* AlWN2 [No. 156]: PET-MAD-S 1.6 (machine-learned potential) elastic stiffness c44 106.3 GPa, polycrystalline Poisson's ratio ν (Hill average) 0.268, polycrystalline longitudinal elastic wave velocity vl 6.865 km/s, transverse elastic wave velocity in the polycrystal 3.865 km/s, elastic-constant Debye temperature TD 575.0 K
* ZnBeSi2As4 [No. 121]: PET-OMAD-S (machine-learned potential) elastic stiffness c44 60.57 GPa, polycrystalline Poisson's ratio ν (Hill average) 0.244, polycrystalline longitudinal elastic wave velocity vl 5.519 km/s, transverse elastic wave velocity in the polycrystal 3.212 km/s, elastic-constant Debye temperature TD 391.0 K